Simulation summary

Within GW (G0W0 from LDA), rocksalt magnesium selenide is found to have a calculated E_g^dir of 3.590 eV. Experiment gives MgSe (zincblende, F-43m) a band gap of 4.0 eV.